{"compound": "amorphous ternary oxide containing indium and zinc in a mole ratio of 1 to 2", "system": "O atom (bonded to 2 In and 2 Zn; 2.88 Å from the defect) at an O vacancy holding one H (charge +1; as H on metal; the missing O was bonded to 3 Zn; nearest metals Zn at 1.7 Å, Zn at 1.8 Å, Zn at 2.7 Å, Zn at 2.9 Å and Zn at 3.2 Å)", "method": "LAK on r²SCAN geometries", "remark": "such values missed their lab check; a learned potential made the glass", "¹⁷O quadrupolar coupling constant C_Q [MHz]": 4.85}
{"compound": "amorphous Ga-Zn oxide (Ga:Zn = 2:1)", "system": "O atom (bonded to 2 Ga and 1 Zn; 3.36 Å from the defect) at interstitial H (charge -1; as H on metal; nearest metals Ga at 1.7 Å, Ga at 1.8 Å, Zn at 2.7 Å, Zn at 3.0 Å and Ga at 3.1 Å)", "method": "DFT (r2SCAN)", "remark": "such values missed their lab check; a learned potential made the glass; usually not the lowest form at this charge", "¹⁷O quadrupolar coupling constant C_Q [MHz]": 5.77, "quadrupole asymmetry parameter η": 0.48}
{"compound": "amorphous ternary oxide containing indium and gallium in a mole ratio of 1 to 5", "system": "O atom (bonded to 2 In and 1 Ga; 3.76 Å from the defect) at interstitial H (charge +1; as a hydroxyl; nearest metals Ga at 2.4 Å, Ga at 2.5 Å, Ga at 2.6 Å, In at 2.8 Å and Ga at 2.8 Å)", "method": "DFT (r2SCAN)", "remark": "such values missed their lab check; a learned potential made the glass", "¹⁷O quadrupolar coupling constant C_Q [MHz]": 5.67, "quadrupole asymmetry parameter η": 0.39}
{"compound": "amorphous ternary oxide containing indium and zinc in a mole ratio of 2 to 1", "system": "O atom (bonded to 3 In and 1 Zn; to 2 In and 1 Zn without the defect; 3.00 Å from the defect) at an O vacancy holding one H (charge -1; as H on metal; the missing O was bonded to 3 In; nearest metals In at 1.9 Å, In at 2.0 Å, In at 2.7 Å, Zn at 3.0 Å and Zn at 3.1 Å)", "method": "LAK on r²SCAN geometries", "remark": "such values missed their lab check; a learned potential made the glass; it may ionize in a larger cell; metals trap two of the electrons, and in HSE06 such forms are almost never as stable as charge +1", "¹⁷O quadrupolar coupling constant C_Q [MHz]": 3.03}